Simulation summary

TaPt2Al2Ge (I4/mmm) by PBEsol → formation energy from the elements -0.5 eV per atom
Si₃Bi₄ (P4̄3m, #215) by PBEsol → formation energy from the elements 0.3 eV per atom
Ti3RhCo4Ir4 (P2/m) by r²SCAN+rVV10 (remark: doubtful: it includes the strain energy of another functional's geometry) → formation energy from the elements -0.5 eV per atom
TiPt2Al (P4/mmm) by PBEsol → formation energy from the elements -1.0 eV per atom